| Compound | Space group | System | Functional | Remark | Isotropic ¹¹⁵In hyperfine coupling a [MHz] | Axial ¹¹⁵In hyperfine coupling b (A∥ = a + 2b) [MHz] |
|---|---|---|---|---|---|---|
| InGaZnO4 | No. 10 | N dopant on an O site complexed with an In vacancy defect, Ga and Zn ordered in rows, charge -1, spin 1/2, on the In site with 6 O at a mean 2.19 Å and the O site with 1 Ga and 3 In at a mean 2.15 Å, about C1 symmetry, nucleus: In with 5 O at 2.10 to 2.27 Å and 1 N at 2.23 Å, 2.23 Å from the atom with the most spin | DD-PBE0 on HSE06 geometries | this charge is never the stable one; the isotropic part lacks core polarization | -124 | 3.51 |
| rutile SnO2 | P42/mnm | In on Sn's site next to Sb on Sn's site, charge +1, spin 1/2, about Cs symmetry, nucleus: In with 6 O at 2.10 to 2.28 Å, part of the defect, 2.28 Å from the atom with the most spin | r2SCAN on HSE06 geometries | the isotropic part lacks core polarization | -53.2 | -1.75 |